Simulation summary

| Formula | Symmetry | System | Theory | Result |
|---|---|---|---|---|
| C3F6 | P-1 | at 2 GPa | r2SCAN+D4 | volume 10.9 Å³ per atom |
| Co6PtNi | C2/m, No. 12 | +2.4% axial strain along [100] at fixed cross-section | PET-OMat-S (machine-learned potential) | energy relative to the unstrained cell 5.954 meV/atom; uniaxial stress, positive in tension 6.724 GPa |